{"compound": "Ac₂BiScS₆", "space_group": "P2₁/c", "method": "r2SCAN+rVV10", "electric field gradient Vzz at Bi [×10²¹ V/m²]": 9.56, "asymmetry parameter of the electric field gradient at Bi": 0.66, "modulus of the bismuth nuclear quadrupole coupling e²Qq/h [MHz]": 97.5, "highest zero-field quadrupole resonance frequency of the Bi nuclei [MHz]": 15.7, "electric field gradient Vzz at Sc [×10²¹ V/m²]": 1.51, "asymmetry parameter of the electric field gradient at Sc": 0.33}